Calculated properties

According to r²SCAN, Al4AuBa3 [Pmmn] has a plasma frequency of 2.09 eV, a rms Fermi velocity of 3.85 ×10⁵ m/s, a resistivity times mean free path of 49.9 ×10⁻¹⁶ Ω m², a lowest plasma frequency of 0.73 eV, a highest plasma frequency of 3.01 eV and a resistivity times mean free path along best axis of 30.3 ×10⁻¹⁶ Ω m².